Calculated properties

- α-cristobalite GeO2 in P4_12_12, #92: PBE+D3(BJ) formation energy -1.59 eV/atom; vs experiment: GeO2 (phase not stated): formation enthalpy = -551 kJ/mol (298 K)
- Ga4Al3N4As3 in Cm, #8: PBEsol formation energy -0.48 eV/atom
- Pt2Pd3Ge2Sn3 in P3m1: PET-OMat-S (machine-learned potential) formation energy -0.21 eV/atom
- Al5PAs2Sb2 in Imm2, #44: SevenNet-l3i5 (machine-learned potential) formation energy -0.36 eV/atom
- CdZnO2 in Pmc2_1, #26: SevenNet-l3i5 (machine-learned potential) formation energy -1.21 eV/atom
- MgAu4Sn in F-43m: optB88-vdW (remark: doubtful: it includes the strain energy of another functional's geometry) formation energy -0.15 eV/atom
- CdPb3TeSe3 in Cm, #8: PBEsol (remark: doubtful) formation energy -0.43 eV/atom
- NiAs-type MoN: LDA (remark: doubtful: it includes the strain energy of another functional's geometry) formation energy -1.05 eV/atom; vs experiment: MoN (phase not stated): formation enthalpy = -70 kJ/mol
- delta-Al3Pd2: PBEsol formation energy -0.79 eV/atom
- CdSnO3 in R3m: revTPSS (remark: doubtful: it includes the strain energy of another functional's geometry) formation energy -1.28 eV/atom
- TaGe2Sb in P3m1, #156: LDA (remark: doubtful: it includes the strain energy of another functional's geometry) formation energy 0.35 eV/atom
- HfZrMo2N4 in C2, #5: PET-OMat-S (machine-learned potential) formation energy -1.00 eV/atom
- Ga4Te2SeS in P3m1, #156: LDA formation energy -0.44 eV/atom
- perovskite KMgF3 in Pm-3m, #221: PBEsol formation energy -3.29 eV/atom
- Cu3PSb in Pmm2, #25: PBE formation energy 0.09 eV/atom
- HfNb3O8 in C2/m, #12: SCAN (remark: doubtful: it includes the strain energy of another functional's geometry) formation energy -2.91 eV/atom
- CaCo2O4 in Pnma, #62: LDA (remark: doubtful: it includes the strain energy of another functional's geometry) formation energy -2.01 eV/atom
- Pb2HfTiO6 in P4mm: LDA (remark: doubtful: it includes the strain energy of another functional's geometry) formation energy -2.77 eV/atom
- Ruddlesden-Popper Ba2ZrO4 in I4/mmm: PBEsol (remark: doubtful: it includes the strain energy of another functional's geometry) formation energy -3.16 eV/atom
- Sn2SeTe in P4/mmm: LDA (remark: doubtful: it includes the strain energy of another functional's geometry) formation energy -0.31 eV/atom
- FeTaO2Te2 in P2/m, #10: LAK (remark: doubtful: it includes the strain energy of another functional's geometry) formation energy -1.10 eV/atom
- HfZrSi2O8 in P2, #3: LDA (remark: doubtful: it includes the strain energy of another functional's geometry) formation energy -3.31 eV/atom
- ZrSi7C8 in P3m1: PBEsol (remark: doubtful: it includes the strain energy of another functional's geometry) formation energy -0.15 eV/atom
- K5ClBr4 in I4/mmm, #139: PBEsol+D3 formation energy -2.13 eV/atom
- TiNi2Al in Fm-3m, #225: PET-OMat-S (machine-learned potential) formation energy -0.63 eV/atom
- Na2Al2SSe3 in P3m1, #156: PBE+D3(BJ) formation energy -0.87 eV/atom
- HfWTa2Si4 in Pm, #6: WC (remark: doubtful: it includes the strain energy of another functional's geometry) formation energy -0.42 eV/atom
- SnO in Cmc2_1, #36: LDA formation energy -1.24 eV/atom; vs experiment: SnO (tetragonal, P4/nmm): formation enthalpy = -286 kJ/mol
- InGaSe2 in P6_3mc, #186: rVV10 formation energy -0.49 eV/atom
- HfZrCN in Pm: PET-OMat-S (machine-learned potential) formation energy -1.44 eV/atom
- MgIn2Te4 in I-4, #82: SevenNet-l3i5+D3(BJ) (machine-learned potential) formation energy -0.44 eV/atom
- HfTaGa4 in Pmmm, #47: PBE formation energy -0.13 eV/atom